Computed values

Formula	Symmetry	Case	Theory	Remark	Shortest Ti–O separation, defect charge +1 [Å]
cubic scandium sesquioxide	No. 206	interstitial titanium	r2SCAN	this charge state isn't settled	2.15